OH-terminated SiO2(101) (α-cristobalite, single silanols, 4.9 OH nm⁻²), etch step (*O)2SnF2 + HF(g) + H2O(g) → (*O)SnF3···*OH + H2O(g) (HF adding across the Sn-O back bond, with H2O as the proton's relay; once the site has reacted with 1 HF; Sn in place of the reacting Si atom; the site also has a dative bond to *OH), simulation box with 1.63 nm² in-plane area by r²SCAN+rVV10 (remark: a lower adsorbed state, with the proton already passed, may exist) → E_coads(with ZPE) − E_coads(without ZPE) for both molecules before reaction 0.15 eV
mono-H-terminated Si(100)-(2×1) (one H bonded to each dimer atom), etch step (*Si)2Si(OH)2 + H2O(g) + NH3(g) → (*Si)Si(OH)3 + *SiH + NH3(g) (H2O breaking the Si-Si back bond, with NH3 as the proton's relay; once the site has reacted with 1 H2O), periodic surface cell, 1.18 nm² in area by r²SCAN+rVV10 → zero-point vibrational energy correction to the coadsorption energy of both reactants before reaction 0.20 eV, ZPE correction to the reaction energy (separated reactants → separated products) 0.02 eV